Calculated properties

[MACE-MPA-0 (machine-learned potential)] trigonal tin telluride SnTe2 (P-3m1): volume = 31.3 Å³/atom